Simulation summary

Q: What does transition-state theory on r2SCAN+rVV10 (no better than guessing on published processes) give for the initial uptake of MoO2Cl2 after the inhibitor butanethiol (100 Pa; a layer with a one-molecule gap in each cell wherever it stays) on Si(100)-(2×1), with one OH and one H on each dimer, and every OH on the same side of the row versus amorphous HfO2 with 6.7 OH per nm² (precursor at 10 Pa) (remark: this method missed its lab check on sticking probabilities; first steps on ideal surfaces, not a film's selectivity; one patch of a glass that a learned potential made; this approach missed its lab check on selectivity)?
A: The log10 of the uptake rate on hydroxylated Si over that on HfO2 (250 °C) is -2.6.